Calculated properties

| Compound | Space group | Functional | Remark | Result |
|---|---|---|---|---|
| Zr6FeP2 | P-62m | r²SCAN | - | ⟨μ_spin(Fe)⟩ including induced moments 1.73 μB |
| MgGaCrS₄ | Imma, #74 | r²SCAN | - | ⟨μ_spin(Cr)⟩ including induced moments 3 μB |
| Ba₃YRh₂O₉ | P-3m1, #164 | r²SCAN | - | ⟨μ_spin(Rh)⟩ including induced moments 1.49 μB |
| Ra₂FeWO₆ | I4/mmm, #139 | r2SCAN+U | - | ⟨μ_spin(Fe)⟩ including induced moments 4 μB |
| Ta₃W(PO₄)₆ | R3, #146 | r2SCAN+U | - | ⟨μ_spin(W)⟩ including induced moments 3 μB |
| TiNi₄P₂ | P4₂/mnm, #136 | r²SCAN | - | ⟨μ_spin(Ti)⟩ including induced moments 0.71 μB |
| Rb3MnBr5 | I4/mcm | r2SCAN+U+rVV10 | - | ⟨μ_spin(Mn)⟩ including induced moments 5 μB |
| FeInVF6 | C2 | r2SCAN+U | - | ⟨μ_spin(Fe)⟩ including induced moments 4 μB; ⟨μ_spin(V)⟩ including induced moments 2 μB |
| Ca₅Co₂Sc₂O₁₂ | C2, #5 | r2SCAN+U | - | ⟨μ_spin(Co)⟩ including induced moments 1 μB |
| CuFeV₂O₇ | C2, #5 | r2SCAN+U | - | ⟨μ_spin(Fe)⟩ including induced moments 5 μB |
| C₂₆H₂₈CoN₆O₈ | P-1, #2 | r2SCAN+rVV10 | - | ⟨μ_spin(Co)⟩ including induced moments 3 μB |
| VTeI | P21/m | r2SCAN+rVV10 | - | ⟨μ_spin(V)⟩ including induced moments 2 μB |
| NaV(SO4)2 | C2/m | r2SCAN+U | - | ⟨μ_spin(V)⟩ including induced moments 2 μB |
| Gd(TeO₃)Br | Pnma, #62 | r²SCAN | - | ⟨μ_spin(Gd)⟩ including induced moments 7 μB |
| FeNiAl₂ | P4/mmm, #123 | r²SCAN | - | ⟨μ_spin(Fe)⟩ including induced moments 1.05 μB |
| VCrMn₂ | P4/mmm, #123 | r²SCAN | may be wrong, to judge by measurements | ⟨μ_spin(V)⟩ including induced moments 2.52 μB; ⟨μ_spin(Cr)⟩ including induced moments 3.19 μB; ⟨μ_spin(Mn)⟩ including induced moments 3.33 μB |